DFT results

r2SCAN+rVV10 run on pseudomorphic Os film on Pt(111), overlayer coverage Θ = 1 monolayer (remark: the slab's magnetism may be an artefact) finished: work function (WF) = 5.71 eV, shortest distance between the first layer and substrate Pt atoms = 2.65 Å, Bader partial charge per atom in the first layer = 0.10 e, unsigned Hirshfeld spin moment per atom in the outermost layer = 0.00 μB, εd − EF (top layer) = -1.67 eV
scalar-relativistic r2SCAN run on Te–Pt pair (neutral atoms, isolated), lowest state found, referenced to the free atoms (remark: not checked against measurements) finished: pair potential V(r) at r = 0.9 Å = 515.0 eV, pair potential V(r) at r = 1 Å = 325.7 eV, pair potential V(r) at r = 1.1 Å = 208.7 eV
RPBE//r2SCAN+rVV10 run on α-cristobalite SiO2(101) surface with 4.9 single silanols/nm², etch step (*O)3Ti(OH) + HF(g) → (*O)3TiF + H2O(g) (HF replacing OH; Ti in place of the reacting Si atom), in-plane cell area of 1.63 nm² (remark: r2SCAN+rVV10 missed its lab check on barriers; a higher saddle may lie on the way; the saddle covers only a later part of the step) finished: E_act (measured from the beginning of the reaction pathway) = 0.01 eV, transition-state energy minus the sum of the isolated reactant energies = -0.62 eV, overall activation energy (maximum energy rise from any state to any later state, desorption included) = 0.36 eV
RPBE run on HI/Co(0001), clean surface, coverage 1.19 per nm², reacted: split into I (on Co) and H (on Co), 1 I-H bond opened (remark: the same calculation in r2SCAN+rVV10 missed its lab check; other products may be lower) finished: reactive chemisorption energy, gas-phase reference (negative = exothermic) = -1.97 eV